crystal & symmetry & case & theory & remark & result \\
\hline
ZrO$_{2}$ in the polar orthorhombic Pca2_1 structure with Y replacing 6.25% and Ge replacing 3.12% of the cations, charge-balanced by vacancies on 1.56% of the O sites & - & σ = 0, Zr$_{29}$Y$_{2}$GeO$_{63}$ SQS (one configuration), homogeneous P reversal through P4_2/nmc & r2SCAN+rVV10 & - & mean distance moved by the anions relative to the cations 0.477 Å; average dynamical charge per anion along the switching path -1.98 e \\
L12 scandium trialuminide & Pm$\bar{3}$m, #221 & Zn substituting for Al & r²SCAN & not checked against measurements & defect relaxation volume -1.2 Å^3; biaxial strain coefficient of the defect formation energy ((001) plane, tensile positive), lowest value over all orientations 6 meV/%; largest (most positive or least negative) strain derivative of the formation energy among defect orientations, (001) biaxial tension 13 meV/%; lowest slope of formation energy vs. tensile strain among defect orientations, uniaxial stress along [100] 3 meV/%; dE_f/dε for uniaxial stress ∥ [100] (ε > 0 in tension, max. over orientations) 8 meV/% \\
the gas-phase ion-pair formation e⁻ + GaMe2(OMe) → GaMe2⁺ + OCH3⁻ + e⁻ & - & - & CCSD(T)//ωB97X-D3(BJ) & not checked against measurements & thermochemical reaction threshold ΔE(0 K) 8.63 eV \\
the gas-phase dissociative ionization e⁻ + GeCp2 → GeCp + Cp⁺ + 2 e⁻ & - & - & r2SCAN-D4//ωB97X-D3(BJ) & not checked against measurements & thermochemical reaction threshold ΔE(0 K) 10.83 eV \\